AlIn2GaO6 (R3) / MACE-MPA-0 (machine-learned potential) / shear modulus (Hill average) 79.49 GPa / Young's modulus (Hill average) 207.9 GPa / elastic constant C11 314.4 GPa / elastic constant C12 152.3 GPa / elastic constant C13 109.7 GPa / elastic constant C33 262.9 GPa